DFT results

r2SCAN+rVV10 run on P63/mmc Ta2GaC(0001) on Immm CsS(011) finished: shortest interatomic distance across the interface = 2.50 Å, interface dipole potential step ΔV = 1.92 eV
HSE06 + SOC run on In0.3125Al0.1875Ga0.5P/Ge heterojunction, coherently strained to (110)-oriented Ge (remark: this method failed a lab check: barrier for electrons) finished: conduction band offset Ec(Ge) − Ec(In0.3125Al0.1875Ga0.5P) = -0.367 eV
r2SCAN with HSE06 band edges run on Ta2AlC/AlAs(110) metal-semiconductor junction (remark: this method failed its lab check) finished: electron barrier height = 0.46 eV, hole barrier height = 1.53 eV
a dielectric-dependent hybrid + SOC run on LaScO3/YGa0.25Lu0.75O3 on YGa0.25Lu0.75O3(001) (remark: this method failed a lab check: barrier for electrons) finished: conduction band offset Ec(YGa0.25Lu0.75O3) − Ec(LaScO3) = 0.066 eV
a dielectric-dependent hybrid + SOC run on KTaxNb1−xO3 (x = 0.75)/LaScO3 heterojunction, coherently strained to (001)-oriented LaScO3 (remark: this method failed a lab check: barrier for electrons) finished: conduction band offset Ec(LaScO3) − Ec(KTa0.75Nb0.25O3) = 2.692 eV
r2SCAN with HSE06 band edges run on Al/BeTe(110) metal-semiconductor junction (remark: this method failed a lab check: a barrier's change between two contacts on one III–V crystal; this method failed a lab check: a barrier's change between two nitrides or other such compounds on Si or Ge) finished: electron barrier height = 1.22 eV, hole barrier height = 1.19 eV
r2SCAN run on Cu alloyed with P (T = 500 K) finished: grain-boundary segregation free energy ΔG_seg = -0.889 eV, grain boundary segregation energy for the lowest-energy site = -1.055 eV, volume misfit of the solute atom = 1.298 Å³
r2SCAN+rVV10 run on Ima2 Ca2Ga2O5(010) covered by Fm-3m CoSi2(110) finished: shortest interatomic distance across the interface = 1.73 Å, interface dipole potential step ΔV = 0.94 eV